With r2SCAN+rVV10, we obtain for a surface Ti atom (bonded to 5 O, and to Cl of the adsorbate; 1.3 Å below the adsorbate-free surface's top heavy atom; one of 3 alike) beside the adsorbed product of the step TiCl4 → TiCl3* + Cl* on clean rutile TiO2(110) surface (coverage 0.87 per nm²) (remark: the product may have lower forms) a length of the shortest titanium–oxygen bond of 1.88 Å, a longest Ti–O bond length of 1.98 Å and a substrate–adsorbate bond distance d(Ti–Cl) of 2.52 Å.